Computed values

Compound & Space group & Case & Method & Remark & Highest zone-center phonon [cm-1] \\
\hline
RuPdCuGa & Pmmm & - & PET-OMAD-S (machine-learned potential) & without LO-TO splitting & 261 \\
ScInN$_2$ & R3m, #160 & (0001) plane strained biaxially by -0.5% & r2SCAN meta-GGA & without LO-TO splitting & 598 \\
CsK$_2$InCl$_6$ & R3, #146 & - & DFT (PBEsol) & without LO-TO splitting & 261 \\
Mg$_6$GeO$_8$ & Fm-3m, #225 & P = 3 GPa & DFT (PBEsol) & without LO-TO splitting & 609 \\
Cd$_5$SnS$_5$Te & P3m1, #156 & - & HISS & without LO-TO splitting & 269 \\
BaCaMg & I4mm, #107 & (110) plane strained biaxially by +2% & r2SCAN meta-GGA & without LO-TO splitting & 183 \\
RbAuF$_6$ & R-3m, #166 & same cell size and shape as CsAuF$_6$ & DFT (PBEsol) & without LO-TO splitting & 611 \\
In$_3$Ga$_5$P$_2$As$_6$ & R3m, #160 & (0001) plane strained biaxially by -0.8% & MACE-MPA-0+D3(BJ) (machine-learned potential) & without LO-TO splitting & 357 \\
CuGa$_3$As$_2$Se$_2$ & P-4m2, #115 & - & DFT-LDA & without LO-TO splitting & 279 \\
Rb$_4$HgP$_2$ & R-3m, #166 & - & DFT (PBEsol) & without LO-TO splitting & 323 \\
Sc$_3$Sb$_2$S & P-3m1, #164 & - & DFT (PBEsol) & without LO-TO splitting & 287 \\
YBS$_3$ & C2/m, #12 & - & r2SCAN meta-GGA & without LO-TO splitting & 680 \\